{"formula": "HfV₂P", "sg": "Cmcm", "xc": "MACE-MPA-0 (machine-learned potential)", "average volume per atom [Å³ per atom]": 14.9}
{"formula": "rock-salt GaSb", "xc": "GGA-PBEsol", "average volume per atom [Å³ per atom]": 23.1}
{"formula": "Ag₂Au₇Cu", "sg": "Pm", "xc": "PET-OMat-S (machine-learned potential)", "average volume per atom [Å³ per atom]": 17.4}
{"formula": "K₄InBrCl₄", "sg": "Cm", "xc": "HSE06 hybrid DFT", "average volume per atom [Å³ per atom]": 33.3}
{"formula": "Al4PAs3", "sg": "P3m1", "xc": "r2SCAN meta-GGA", "average volume per atom [Å³ per atom]": 22.3}
{"formula": "SrAs₂SeS₃", "sg": "P1", "xc": "GGA-PBEsol", "average volume per atom [Å³ per atom]": 26.4}
{"formula": "ZrSnPtSe₅S", "sg": "Cm", "xc": "rev-vdW-DF2", "average volume per atom [Å³ per atom]": 23.4}
{"formula": "ordered Rb₀.₅Na₀.₅Mg₀.₇₅Cd₀.₂₅Bi", "sg": "Fmm2", "xc": "PET-MAD-S 1.6 (machine-learned potential)", "average volume per atom [Å³ per atom]": 33.7}